First-principles data

According to r2SCAN, the oxygen-oxygen pair (O_{As}–O_{As}) in B3 aluminium arsenide (charge +2, C2v symmetry, local vibrational mode: the 4th highest of 10 found about its light atoms, shared by the defect's O and O) (remark: further local modes may be missing) has a harmonic frequency of 439 1/cm and a harmonic wavenumber ν̃ of the doubly ¹⁸O-labelled defect (both ¹⁶O replaced) of 422 1/cm.
According to CCSD(T)//ωB97X-D3(BJ), the gas-phase dissociative electron attachment e⁻ + Sn(NHMe)(NEtMe) → Sn(NEtMe)⁻ + NHMe (remark: not checked against measurements) has a thermodynamic threshold energy at 0 K of 2.27 eV.
At the PBEsol on HSE06 geometries level, the magnesium-sulfur pair (Mg_{Si}–S_{C}) in 4H-carborundum (#186) (4H polytype, charge +1, spin 1/2, on the quasi-cubic site of C and the quasi-cubic site of Si, about C1 symmetry, nucleus: Mg with 4 C at 2.02 to 2.57 Å and 1 S at 2.36 Å, part of the defect, 2.1 Å from the atom with the most spin) (remark: rough, as it's sensitive to the k-mesh; the isotropic part lacks core polarization) shows an isotropic HFCC of magnesium-25 of 2.88 MHz and a b(²⁵Mg) = (A∥ − a)/2 of -3.08 MHz.
At the transition-state theory with Eckart tunneling on PW6B95-D3(BJ)//ωB97X-D3(BJ) level, the gas-phase ligand exchange MoO2I2 + Al(N(CH3)2)3 → MoO2(N(CH3)2)I + Al(N(CH3)2)2I (remark: not checked against measurements; overstated, as the saddle lies below the reactants; the pair may be trapped as a complex) shows a common logarithm of the high-pressure limiting rate coefficient in cm³ molecule⁻¹ s⁻¹ at 100 °C of -10.7, a common logarithm of the high-pressure limiting rate coefficient in cm³ molecule⁻¹ s⁻¹ at 200 °C of -12.0, a common logarithm of the high-pressure limiting rate coefficient in cm³ molecule⁻¹ s⁻¹ at 300 °C of -12.8 and a common logarithm of the high-pressure limiting rate coefficient in cm³ molecule⁻¹ s⁻¹ at 400 °C of -13.4.
According to r2SCAN, N on O's site near the interface of amorphous SiO2 on amorphous InGaZnO4 (0.3 Å into the amorphous SiO2 from interface 1, at a site bonded to 1 In + 1 Si + 1 Zn) (remark: one site in one model; includes a wider rearrangement of the stack; not converged with the cell's size; the same calculation in HSE06 missed its lab check) has a Fermi level above the amorphous InGaZnO₄ VBM at which charge states +1 and -1 have equal formation energy of 1.18 eV.
At the r2SCAN+rVV10 level, a Si atom (in H8NSi3; bonded to 2 H and N, and to N of the surface) of the adsorbed product of the step N-H* + SiH3(NSi2H6) → N-SiH2(NSi2H6)* + H2 on β-Si3N4(0001) with 6.0 NH2 and 6.0 NH per nm² (coverage 0.67 per nm²) (remark: the product may have lower forms) shows a d(Si–H) of 1.49 angstrom, a d(Si–N) of 1.75 angstrom, an adsorbate–surface Si–N bond length of 1.70 angstrom and a height relative to the topmost heavy atom of the surface before adsorption of 1.6 angstrom.
At the PBEsol level, the band of the rock of CH3 bonded to two Rh (2 modes per cell) at the reacting site after the step OMe* → O* + CH3* (earlier: OMe is adsorbed alone) on bare rhodium (111) substrate (cell covering 1.0 square nanometres) (remark: not checked against measurements; the product may have lower forms) shows an IR band intensity per simulation cell (electric field along the surface normal) of 0.1 km/mol.
At the PW6B95-D3(BJ)//ωB97X-D3(BJ) level, the gas-phase reaction Mo(CO)5 + C6H5OH → MoH(OC6H5)(CO)5 (second reactant: a molecular model of a phenolic hydroxyl; surface modeled: an oxidised carbon mask, or a resist) (remark: not checked against measurements; the path may end in a higher isomer of the product) shows an enthalpy of reaction at 298 K of 11.1 kJ mol⁻¹.
At the ωB97M-V//ωB97X-D3(BJ) level, gaseous Sc(NMe2)3 (name: tris(dimethylamido)scandium) shows an E(cation//cation) − E(cation//neutral) of -0.51 eV.
According to r2SCAN+rVV10, an isolated Os adatom on the bare AlN(10-10) surface (remark: this method missed its lab check on barriers; assumes that the spin changes freely along the path; functionals disagree on its spin) has a minimum activation energy for surface diffusion by hopping of 0.260 eV and an adatom migration barrier for hopping in the second most favorable direction of 1.294 eV.
At the DD-PBE0 on HSE06 geometries level, the carbon-lanthanum pair (C_{O}–La_{Zr}) in monoclinic zirconium oxide (#14) (charge 0, spin 1/2, on the O site with 4 Zr at a mean 2.21 Å, about C1 symmetry, nucleus: Zr with 6 O at 2.03 to 2.22 Å and 1 C at 2.54 Å, 2.54 Å from the atom with the most spin) (remark: the isotropic part lacks core polarization) shows an anisotropic component (A∥ − A_iso)/2 of the ⁹¹Zr hyperfine tensor of -12.0 MHz.
At the harmonic transition-state theory on rev-vdW-DF2 level, the reaction H2* + Cl* → HCl* + H* on Si-terminated IrSi(011) (axes b < a < c) precovered with 8.9 Cl per nm² (1.57 nm² of surface per periodic cell) (remark: this method missed its lab check on clean surfaces' barriers) shows a log10 of the forward rate coefficient in s⁻¹ per surface site at 200 °C, for unit coverages of the reactants of 5.9, a log10 of the forward rate coefficient in s⁻¹ per surface site at 300 °C, for unit coverages of the reactants of 7.1, a log10 of the forward rate coefficient in s⁻¹ per surface site at 400 °C, for unit coverages of the reactants of 8.0 and a log10 of the reverse rate coefficient in s⁻¹ per surface site at 300 °C, for unit coverages of the reacting species of 2.9.
According to PBEsol on r2SCAN+rVV10 geometries, TiO₂:Sc,Cl (rutile, 1 Sc_Ti + 1 Cl_O in 16 f.u.) (most stable of the configurations tested, unstressed, monoclinic Cm, axes as in ideal rutile with a ≤ b) (remark: not checked against measurements; the rutile cell can't hold a distortion that may lower it) has a mean Z*_aa(Ti) of 5.72 e, a mean Born effective charge Z*_bb of Ti of 5.72 e, a mean Z*_cc(Ti) of 7.14 e, a mean Z*_aa(Sc) of 4.23 e, a mean Born effective charge Z*_bb of Sc of 4.23 e and a mean Z*_cc(Sc) of 5.35 e.
At the r2SCAN+rVV10 level, the reaction SnCl2(g) → SnCl2* (addition to dangling bonds; the Sn atom bridges the two sites) at the two atoms of one dimer (bare Ge and bare Ge) on otherwise Cl-covered Si(001)-2×1 (2.36 nm² cell) shows a length of the new Sn-Ge bond in the product (shorter of two) of 2.67 Å and a length of the new Sn-Ge bond in the product (longer of two) of 2.68 Å.
According to RPBE on rescaled r2SCAN geometries, a freestanding (111) thin film (t = 2.97 nm) of osmium monosilicide (OsSi) (#221) (thickness 35 atomic layers, two Si-terminated surfaces, T = 300 K, I ∥ [1-21]) (remark: not checked against measurements) has a ballistic conductance normalised to width of 15.4 G₀/nm, a ballistic conductance per unit cross-sectional area of 0.397 ×10¹⁵ S/m², a bulk-normalized ballistic conductance per area of 0.815 and a (σ/τ)/(σ/τ)_bulk at equal constant τ of 0.563.
According to ωB97M-V/SMD//B3LYP-D4, the fourth intermediate in the aqueous cleavage of the Si-N bond of Si(NHSiH3)(NH2)2-NH2 (a cluster model of silicon nitride) by two HF (3 further explicit waters, etchant at 1 mol/L, its parts already together, associative path; at this point: adduct) has a Si–N(leaving group) Wiberg bond index of 0.66, an intrinsic atomic orbital (IAO) charge on the Si center of 1.76 e and an IAO charge q(N) of the leaving atom of -0.99 e.
At the RPBE ΔSCF on r2SCAN+rVV10 geometries level, a Co atom (bonded to 4 C and Co, and to Si of the surface) of intact adsorbed Co2(CO)8 on adsorbate-free (111) surface of CoSi₂ with Si/Co/Si as its top three atomic layers (adsorbate coverage of 0.91 per nm²) (remark: its lab check passed, but had no case like this; at best metastable, as a reacted form is lower; less sure for a transition metal in a compound) shows a Co 2p3/2 relative binding energy (substrate line set to zero) of 1.74 eV.
According to rev-vdW-DF2, subsurface interstitial O under the Si/Ti-terminated Ti5Si3(0001) surface (2.1 O atoms/nm², most stable site 2.15 to 4.3 Å deep) has a perpendicular height of oxygen measured from the outermost atoms of the clean surface of -3.85 angstrom, a shortest O–Ti distance of 2.15 angstrom and a q_Bader(O) of -1.38 e.
According to HSE06, C_O-H complex near the a-HfO₂/a-In₃GaZn₂O₈ interface (within non-crystalline In₃GaZn₂O₈, 6.4 Å from interface no. 2) (remark: one site in one model; one charge is only metastable; the passivant doesn't stay bonded at the defect; includes a wider rearrangement of the stack; this method missed its lab check) has a Fermi level above the amorphous In₃GaZn₂O₈ VBM at which charge states +7 and +6 have equal formation energy of 3.92 eV and a Fermi level above the amorphous In₃GaZn₂O₈ VBM at which charge states +5 and +4 have equal formation energy of 4.35 eV.
According to PBEsol + non-self-consistent spin-orbit coupling on rescaled r2SCAN geometries, Nb3Al (Pm-3n) (remark: not checked against measurements) has an area-normalised bulk conductance in the ballistic limit ([1-21] direction, 300 K) of 0.942 ×10¹⁵ S/m².
According to HSE06, the carbon-tungsten pair (C_{O}–W_{Hf}) in monoclinic hafnium dioxide (#14) (charge -1, spin 1/2, on the O site with 4 Hf at a mean 2.20 Å, about C1 symmetry, nucleus: C with 1 W at 1.85 Å and 3 Hf at 2.26 to 2.32 Å, part of the defect, 1.85 Å from the atom with the most spin) has a smallest-magnitude principal value of the ¹³C hyperfine tensor of -4.30 MHz, an intermediate-magnitude principal value of the ¹³C hyperfine tensor of -14.5 MHz, a largest-magnitude principal component of the carbon-13 HFC tensor of -18.8 MHz and a core polarisation term of the ¹³C isotropic HFCC of 7.57 MHz.
According to rev-vdW-DF2, an ordered monolayer of the carboxylic acid C11H5F17O2 (R-COOH → RCOO* + ½ H2, R = 1H,1H,2H,2H-perfluorodecyl) on bare Al(111) (3.63 molecules per nm², 1 per cell) (remark: not checked against measurements) has a substrate workfunction (WF) before SAM deposition of 4.30 eV.
According to PBEsol on r2SCAN geometries, In migration by the vacancy mechanism in ZrC (Fm-3m) (on Zr's site, paired with a vacancy of Zr) (remark: not checked against measurements; a lower path may be missing; activation energies built on it missed their lab check) has a migration energy for three-dimensional diffusion of 5.62 eV and a peak energy of the highest impurity–vacancy exchange step, measured from the most strongly bound impurity–vacancy pair of 5.49 eV.
According to DLPNO-CCSD(T)/CBS//B3LYP-D4 plus ωB97M-V/SMD solvation, oxidation of the Si-Si bond of cluster-model silicon, SiH₃-SiH₃, by the HO₂⁻ ion in water (no extra waters treated explicitly, 1 molar etchant, oxidation in multiple steps) (remark: this method missed its lab check; the change with temperature is unreliable; with so few waters the barrier may be far off) has a lg(k/s⁻¹) per bond from Eyring theory at 80 °C and c(etchant) = 1 mol/L of 7.3.
According to HSE06, potassium substituting for gallium (K_{Ga}) in wurtzite gallium(III) nitride (charge -1, spin 1/2, about Cs symmetry, nucleus: Ga with 4 N at 1.93 to 1.94 Å, 1.94 Å from the atom with the most spin, mean of 2 alike) (remark: the isotropic part lacks core polarization) has an A_iso(⁶⁹Ga) of -88.9 MHz and a ⁶⁹Ga anisotropic hyperfine parameter b (A∥ = a + 2b) of -1.45 MHz.
At the PBEsol on rescaled r2SCAN geometries level, a freestanding (110) thin film (t = 3.11 nm) of copper dialuminide (CuAl₂) (#140) (29-layer slab, Al-terminated on both sides, outermost Al–Al interlayer spacing 1.35 Å before relaxation, ordered H adlayer on the top surface at 4.9 atoms/nm²) shows an electronic density of states D(E_F) per atom of the conducting material of 0.325 states/(eV atom).
At the harmonic transition-state theory on r2SCAN+rVV10//rev-vdW-DF2 level, *CH₃CCHCCH₂ → *CH₃CCHCCH + *H on NiAl(100) (Al-terminated) (remark: the same calculation in rev-vdW-DF2 missed its lab check on barriers) shows a log10 of the forward rate constant in s⁻¹ at 200 °C of 3.4, a log10 of the forward rate constant in s⁻¹ at 300 °C of 5.2, a log10 of the forward rate constant in s⁻¹ at 400 °C of 6.5 and a log10 of the reverse rate coefficient in s⁻¹ per surface site at 300 °C, for unit coverages of the reacting species of 4.8.
At the r2SCAN level, the phosphorus-silicon pair (P_{In}–Si_{In}) in zinc-blende indium(III) phosphide (lowest-energy structure taken separately for each charge) shows a relaxation volume (charge state +2, electron reservoir at the VBM) of -23.6 Å³, a V_rel (q = +2, E_F = CBM) of 3.8 Å³, a minimum dE_f/dε over defect orientations for biaxial tensile strain in the (001) plane, q = +2, E_F at the VBM of 61 meV/%, a maximum dE_f/dε over defect orientations for biaxial tensile strain in the (001) plane, q = +2, E_F at the VBM of 107 meV/%, a strain sensitivity of the defect formation energy under [110] uniaxial tensile stress, signed minimum over orientations (q = +2, Fermi level at VBM) of -13 meV/% and a maximum strain derivative of the defect formation energy over orientations, uniaxial tension along [110], charge state +2, Fermi level at the VBM of 78 meV/%.
At the HSE06 level, interstitial Si in BN (F-43m) (remark: the guest may have taken a host atom's site) shows a shortest Si–N bond length, q = +1 of 1.71 angstrom and a shortest Si–N bond length, q = -1 of 1.73 angstrom.
At the r2SCAN ΔSCF on r2SCAN+rVV10 geometries level, a surface Ti atom (bonded to 7 Si, and to C of the adsorbate; level with the adsorbate-free surface's top heavy atom) beside intact adsorbed BMe3 on bare C54-TiSi2(001) (coverage 0.64 per nm²) (remark: its lab check passed, but had no case like this; the thin slab distorts; the surface is metastable, as it has a lower form; a bond of the surface opens) shows a Ti 2p3/2 relative binding energy (substrate line set to zero) of 0.61 eV, an initial-state contribution to the substrate-referenced titanium 2p3/2 binding-energy shift of 1.01 eV and a screening component of the substrate-referenced titanium 2p3/2 binding-energy shift of -0.40 eV.
At the r2SCAN level, an ordered alloy with La on 1 of 16 W sites in W (Im-3m) (neutral W15La cell of symmetry Pm-3m, in tension along [100], other stresses relaxed) shows a [010] lateral strain at a longitudinal tensile strain of 15% of -4.2 %.
According to PBEsol ΔSCF on r2SCAN+rVV10 geometries, an O atom (bonded to Mo; accepting an H bond from O; one of 2 alike) of intact adsorbed MoO2Cl2 on dimerized Ge(100) (2×1) fully covered by OH/H pairs, one per dimer, with the OH groups in line along one side of the row (adsorbate coverage of 0.78 per nm²) (remark: not checked against measurements; less sure, as electrons probably drifted into a level that the hole pulls down) has an O 1s binding energy shift relative to O bonded to Mo in gas-phase MoO₂Cl₂ of -2.64 eV.